Calculated properties

When Sr2NiGe2 (C2/m) is calculated with DFT-r2SCAN, the interband contribution to ε_2 at 3 eV is 8.8 and the interband contribution to ε_2 at 5 eV is 6.8.
We ran DFT-r2SCAN on NbFe9Al2 (P4/mmm) and found that its interband contribution to ε_2 at 0.5 eV is 64, its interband contribution to ε_2 at 0.75 eV is 59, its interband contribution to ε_2 at 1 eV is 49, its interband contribution to ε_2 at 1.25 eV is 46, its interband contribution to ε_2 at 1.5 eV is 41 and its interband contribution to ε_2 at 2 eV is 32.
We ran DFT-r2SCAN on La4NbN5 (I4) and found that its interband contribution to ε_2 at 3 eV is 4.0 and its interband contribution to ε_2 at 5 eV is 8.3.
When KPuN2 (R-3m) is calculated with DFT-r2SCAN, the interband contribution to ε_2 at 0.5 eV is 8.9, the interband contribution to ε_2 at 0.75 eV is 12, the interband contribution to ε_2 at 1 eV is 13, the interband contribution to ε_2 at 1.25 eV is 5.4, the interband contribution to ε_2 at 1.5 eV is 2.9 and the interband contribution to ε_2 at 2 eV is 2.2.
When Ta6MoMn5 (Cmmm) is calculated with DFT-r2SCAN, the interband contribution to ε_2 at 0.5 eV is 17, the interband contribution to ε_2 at 0.75 eV is 14, the interband contribution to ε_2 at 1 eV is 13, the interband contribution to ε_2 at 1.25 eV is 18, the interband contribution to ε_2 at 1.5 eV is 28 and the interband contribution to ε_2 at 2 eV is 36.
When YRh4ZnGa2 (P4/mmm) is calculated with DFT-r2SCAN, the interband contribution to ε_2 at 3 eV is 17 and the interband contribution to ε_2 at 5 eV is 7.7.
When Sc3Zr3PdTe2 (P-62m) is calculated with DFT-r2SCAN, the interband contribution to ε_2 at 3 eV is 11 and the interband contribution to ε_2 at 5 eV is 7.1.
We ran DFT-r2SCAN on ScRuRhAl (Pmmm) and found that its interband contribution to ε_2 at 0.5 eV is 48, its interband contribution to ε_2 at 0.75 eV is 25, its interband contribution to ε_2 at 1 eV is 14, its interband contribution to ε_2 at 1.25 eV is 13, its interband contribution to ε_2 at 1.5 eV is 10 and its interband contribution to ε_2 at 2 eV is 15.
We ran DFT-r2SCAN on Ru2Ir3Zn (P4/mmm) and found that its interband contribution to ε_2 at 3 eV is 22 and its interband contribution to ε_2 at 5 eV is 6.6.
When ZnNiTe (R3m) is calculated with r²SCAN+rVV10, the interband contribution to ε_2 at 3 eV is 7.1 and the interband contribution to ε_2 at 5 eV is 8.6.
When CaRhSb (Pnma) is calculated with DFT-r2SCAN, the interband contribution to ε_2 at 0.5 eV is 67, the interband contribution to ε_2 at 0.75 eV is 38, the interband contribution to ε_2 at 1 eV is 23, the interband contribution to ε_2 at 1.25 eV is 15, the interband contribution to ε_2 at 1.5 eV is 8.6 and the interband contribution to ε_2 at 2 eV is 6.8.
When BiAuTe (P3m1) is calculated with r²SCAN+rVV10, the interband contribution to ε_2 at 0.5 eV is 40, the interband contribution to ε_2 at 0.75 eV is 98, the interband contribution to ε_2 at 1 eV is 138, the interband contribution to ε_2 at 1.25 eV is 79, the interband contribution to ε_2 at 1.5 eV is 46 and the interband contribution to ε_2 at 2 eV is 23.